First-principles data

Q: What does r2SCAN+rVV10 give for Cu4Ge3SiO12 (Pmm2, No. 25)?
A: The layer spacing in the crystal is 4.80 Å and the shortest contact between layers is 2.67 Å.